ScZrRh2 (P4/mmm) by HSE06 => bulk modulus 155 GPa
ordered InSb0.25P0.75 (Pm-3m, #221) by PBEsol => bulk modulus 74 GPa
Hf2NbIrO8 (Cmm2) by PET-MAD-S 1.6 (machine-learned potential) => bulk modulus 222 GPa
Mo2ZnC (P-6m2, #187) by HSE06 => bulk modulus 217 GPa
HfTi2WN4 (Pmm2, #25) by PBEsol => bulk modulus 317 GPa
Al2AsPSe8 (C2, #5) by r²SCAN+D3(BJ) (remark: doubtful: it relaxed to a cell whose proportions differ from the given one's by over 8%) => bulk modulus 17 GPa
NiAl3 (Pmmm) by PET-OMAD-S (machine-learned potential) => bulk modulus 116 GPa
Ba2NiAuAs2 (P-6m2) by PET-OMat-S (machine-learned potential) => bulk modulus 58 GPa
HgPdAu6 (I4/mmm, #139) by PET-MAD-S 1.6 (machine-learned potential) => bulk modulus 117 GPa
HfPd2O6 (P-31m, #162) by PBEsol => bulk modulus 219 GPa
ZnAl2SnN4 (Pm) by PET-MAD-S 1.6+D3(BJ) (machine-learned potential) => bulk modulus 180 GPa
CoNiW2As4 (P-3m1, #164) by SevenNet-l3i5 (machine-learned potential) => bulk modulus 151 GPa
Cu2ZnSnSe2Te2 (Fmm2, #42) by PBEsol => bulk modulus 59 GPa
BaIrGe2 (R-3m, #166) by HSE06 => bulk modulus 84 GPa
In2Al4N3P3 (P3m1, #156) by PBEsol => bulk modulus 107 GPa
CaScGa (P4/nmm) by PET-MAD-S 1.6 (machine-learned potential) => bulk modulus 56 GPa
HfAlSi (Fdd2, #43) by PBEsol => bulk modulus 124 GPa
ordered Ta0.25Nb0.75As (C2, #5) by r2SCAN => bulk modulus 176 GPa
Al5P2AsBi2 (I-4m2, #119) by PBEsol => bulk modulus 63 GPa
Y3LiAl2 (P4/mmm) by PBEsol => bulk modulus 48 GPa
ordered Sr0.5Ca0.5Mg2InSn (Amm2, #38) by PBEsol => bulk modulus 42 GPa
Ga2Al3P4As (Imm2) by PBEsol => bulk modulus 83 GPa
Hf3SSe5 (P31m, #157) by PET-OMAD-S+D3(BJ) (machine-learned potential) => bulk modulus 43 GPa
Ca2Pd2Si (Immm, #71) by PET-OMAD-S (machine-learned potential) => bulk modulus 73 GPa